First-principles data

According to hybrid DFT (HSE06), tetragonal ScHfP2 in P4/mmm, no. 123 has a c13 of 37.67 GPa, a c33 of 323.2 GPa, a c44 of 65.70 GPa, a Voigt-Reuss-Hill Poisson ratio ν_VRH of 0.226, a polycrystalline longitudinal sound velocity of 6.147 km/s and a transverse sound velocity vt of the polycrystalline aggregate of 3.658 km/s. At the DFT-PBEsol level, rhombohedral ordered BaTe0.25Se0.75 in R-3m, no. 166 shows a c13 of 28.51 GPa, a c33 of 56.83 GPa, a c44 of 30.32 GPa, a Voigt-Reuss-Hill Poisson ratio ν_VRH of 0.263, a polycrystalline longitudinal sound velocity of 3.585 km/s and a transverse sound velocity vt of the polycrystalline aggregate of 2.034 km/s.